Ge2 Ni6 Si1 (space group P-62m), (0001) biaxial strain, ε = +1% / DFT (PBEsol) / lattice parameter a 6.433 angstrom / c-axis length 2.833 angstrom / D_calc 8.593 g/cm3 / avg. NN distance rNN 2.334 angstrom / shortest bond length from Ni to its first coordination sphere 2.285 angstrom / longest Ni bond length in the first coordination shell 2.833 angstrom
Hf1 Ru1 Y4 (space group P4/mmm) / r²SCAN+rVV10 / density of states within about 0.2 eV of the Fermi energy 1.050 states/eV per atom
ZrTaGe2Si2 (space group C2/m) / PET-OMAD-S (machine-learned potential) / lowest Γ-point phonon frequency excluding acoustic modes (imaginary reported as negative) 123.9 cm^-1
ordered TlAuSe1.5S0.5 (space group Amm2), uniaxially strained by +2.4% along [010], zero transverse strain / r2SCAN meta-GGA / density of states within about 0.2 eV of the Fermi energy 0.035 states/eV per atom / strain energy per atom 1.641 meV per atom / σ (uniaxial, tension positive) 0.804 GPa
NiAs-type scandium monotelluride, (11-20) biaxial strain, ε = -2% / DFT (PBEsol) (remark: doubtful) / average band velocity magnitude at EF 3.096 10⁵ m/s
K2 Na2 O4 Si1 (space group C2/m) / DFT (PBEsol) / E_f -1.6 eV/atom
Cu2 La1 Ni3 (space group P6/mmm) / DFT (PBEsol) / bulk resistivity × MFP, c direction 10.31 10⁻¹⁶ Ω m²
ordered SnS0.25Te0.75 (space group R-3m) / DFT (PBEsol) / incompressibility 50 GPa